compound; system; functional; remark; result
the reaction Ru(CH2CHCHCH2)(CO)3(g) + 9/16 chd(g) → Ru(s) + 15/16 C6H6(g) + 13/16 CH2CHCHCH2(g) + 3/2 CO2(g); chd: 1,3-cyclohexadiene; ωB97M-V with measured sublimation enthalpies; this method missed its lab check; reaction enthalpy at 298 K -1.43 eV
pseudomorphic Mg overlayer on Nb(100); 3-monolayer film; r2SCAN+rVV10; -; "work function, φ 3.69 eV; nearest-neighbor distance from the first layer to substrate Nb 2.99 angstrom; magnitude of the Hirshfeld spin population N↑ − N↓ per atom in the top layer 0.00 Bohr magnetons"
protonolysis channel of the gas-phase TaF5 + (CH3)2NNH2 reaction leading to Ta(CH3N(CH3)NH)F4 + HF; -; ωB97X-D3(BJ); -; "length of the new tantalum–nitrogen bond in the first reaction product 1.95 angstrom; first-product Mayer bond order for the newly created Ta–N bond 1.46; net atomic charge of Ta in the first product by Hirshfeld partitioning 0.86 e; H–F internuclear separation for the new bond in the second-listed product 0.93 angstrom; Mayer bond order of the new H-F bond in the second product 0.97"
hydrolytic Si–O scission aided by H3PO4(aq) in the Si(CH3)2(OH)-OSiH3 cluster representing a low-k SiCOH dielectric; 3 added explicit waters, c(etchant) = 1 mol/L, along the associative path; LC-ωPBE-D3(BJ)/SMD//B3LYP-D4; this method missed its lab check; "relative Gibbs energy of the pre-reactive complex (25 °C, separated reactants as zero) 19.7 kJ mol⁻¹; ΔG_TS1 vs. isolated reactants (Si–O bond making plus 2 H transfers, T = 25 °C) 98.3 kJ mol⁻¹; ΔG(separated reactants → intermediate adduct) at 25 °C 92.2 kJ mol⁻¹; Gibbs free energy of TS2 (Si–O bond cleavage with H transfer) relative to the separated reactants at 25 °C 92.8 kJ mol⁻¹; ΔG of the product complex vs. separated reactants (25 °C) 21.5 kJ mol⁻¹"